Mo6LaSe8 (R-3, rhombohedral)
functional: r2SCAN meta-GGA
EFG V_zz (La): -10.1 ×10²¹ V/m²
EFG asymmetry (La): 0.00
absolute value of the nuclear quadrupole coupling constant of lanthanum: 50.1 MHz
maximum lanthanum nuclear quadrupole resonance (NQR) frequency: 10.7 MHz
EFG V_zz (Mo): -3.21 ×10²¹ V/m²
EFG asymmetry (Mo): 0.50